Computed values

Q: What does AM05 give for Cu3AgHf2P4 [Cm, No. 8] (remark: doubtful: it includes the strain energy of another functional's geometry)?
A: The alloy formation enthalpy from the P-3m1 parent compounds Cu2HfP2 and Ag2HfP2 is 31.28 meV atom⁻¹.